[DFT-HSE06] As vacancy with extra H near the As-terminated GaAs(001)/Al2O3 interface, 0.7 Å into the GaAs from interface 1, the upper As-terminated (001) face of GaAs against Al2O3 (remark: one site in one model; the glass itself may hold the carrier; its depth differs with its charge; this method missed its lab check): ε(0/-1) − E_VBM, GaAs = 0.84 eV